Calculated properties

Formula & Case & Theory & Remark & Isotropic component of the ¹⁷⁷Hf hyperfine tensor [MHz] & Dipolar ¹⁷⁷Hf hyperfine coupling constant T (A∥ = a_iso + 2T) [MHz] \\
\hline
m-HfO2 & tantalum–carbon defect pair (Ta(Hf)–C(O)), charge +2, spin 1/2, on the O site with 3 Hf at a mean 2.08 Å, about C1 symmetry, nucleus: Hf with 7 O at 2.03 to 2.24 Å, 3.11 Å from the atom with the most spin & DD-PBE0 on HSE06 geometries & hardly checked against measurements for such a metal; the isotropic part lacks core polarization & 27.8 & 1.96 \\